Simulation summary

hafnium impurity at the CSL Σ9 (221)[1-10] symmetric tilt boundary in fcc copper, substitutional at the most compressed Cu site, one solute per 0.77 nm² by DFT-r2SCAN (remark: this method missed its lab check) -> impurity segregation energy with respect to the substitutional position in bulk Cu (negative = attractive) 0.03 eV